Computed values

crystal, symmetry, case, theory, remark, result
Pb4CdTe5, Immm, -, HSE06 hybrid DFT, -, calculated VBM–CBM gap 0.52 eV
CoRh2ScB, "P4/mmm, tetragonal", -, GGA-PBEsol, -, electronic DOS in a window of about ±0.4 eV centered on the Fermi energy 0.551 states/eV per atom; spin polarization near the Fermi level -40.98 %; maximum site-projected spin moment 0.797 μB
Sb4STe5, "C2/m, monoclinic", "sheet, 1 layer", rVV10, -, enthalpy of formation -0.07 eV atom⁻¹
Mg3Pd4Sb, R-3m, "Ga substituting for Sb, 1 in 4", r2SCAN meta-GGA, -, substitutional energy -0.31 eV
Zn2BeTeSe2, "Cm, monoclinic", -, r2SCAN meta-GGA, -, enthalpy of formation -0.71 eV atom⁻¹
SnReMo2S8, "Cm, monoclinic", -, mBEEF, -, electronic DOS in a window of about ±0.4 eV centered on the Fermi energy 0.093 states/eV per atom
ZrRb2Br6, -, "(111) film, about 12 Å thick (on the ordered crystal's own axes), with K for the outermost Rb", r2SCAN meta-GGA, -, ionization potential (IP) 6.76 eV
Bi4PdRh (101), "P4/mmm, tetragonal", 11.6 Å film, r2SCAN+SOC, -, vacuum work function 4.16 eV
AuNb2 (100), "P4/nmm, tetragonal", 5.0 Å film, HSE06 hybrid DFT, -, calculated VBM–CBM gap 0.00 eV
TiZnBaSe4 (100), "P4/nbm, tetragonal", 4.1 Å film, r2SCAN meta-GGA, -, specific surface energy 0.25 J m⁻²
HfAsP (100), "P4/nmm, tetragonal", 3.6 Å film, SevenNet-l3i5 (machine-learned potential), -, specific surface energy 0.99 J m⁻²
Pd7Cu5, C2/m, "(100) surface, 7.2 Å film", r2SCAN+SOC, "doubtful: the cells may differ in a second way, such as a distortion that only some of them made, so their differences needn't come from the stated change", electronic DOS in a window of about ±0.2 eV centered on the Fermi energy 1.298 states/eV per atom